DFT results

[HSE06 on r²SCAN geometries] In-Zn-O in the amorphous phase (In:Zn at. ratio 1:1), In atom (neighbours O at 2.05, 2.13 and 2.21 Å; nearest metal Zn at 2.95 Å; 2.86 Å from the defect) with the most spin in its sphere at an O vacancy holding one H (charge 0; as H on metal; the missing O was bonded to 2 In and 1 Zn; nearest metals Zn at 1.9 Å, In at 2.1 Å, In at 2.9 Å, In at 3.2 Å and In at 3.4 Å) (remark: not checked against measurements; a learned potential made the glass; it may ionize in a larger cell; this method's Ga and In couplings were 30 to 70% too small in two measured radicals; the isotropic part lacks core polarization; this form is never the stable one in HSE06): isotropic ¹¹⁵In hyperfine coupling = 7496 MHz, principal ¹¹⁵In hyperfine value (smallest in size) = 7401 MHz, principal ¹¹⁵In hyperfine value (middle in size) = 7403 MHz, principal ¹¹⁵In hyperfine value (largest in size) = 7684 MHz